Formula; Symmetry; System; Method; Result
tetragonal MnFe9CoPt; P4mm; -; r²SCAN+rVV10; "density of states within about 0.4 eV of the Fermi level 0.584 states/eV per atom; spin polarisation near the Fermi level -52.82 %; largest spin moment on one atom 3.336 μB"
trigonal BaSbAs; P3m1; nickel atom occupying an arsenic lattice site (Ni_As), on 1 of 9 sublattice sites; rVV10; density of states within about 0.4 eV of the Fermi level 0.452 states/eV per atom
tetragonal ZrNiGe; P4/nmm; -; r²SCAN+SOC; density of states within about 0.4 eV of the Fermi level 0.561 states/eV per atom
γ′-Ni3Al; Pm-3m; gold atom occupying an aluminum lattice site (Au_Al), on 1 of 8 sublattice sites; PBEsol+SOC; "density of states within about 0.4 eV of the Fermi level 1.095 states/eV per atom; largest spin moment on one atom 0.265 μB; largest orbital moment on one atom, in size 0.033 μB"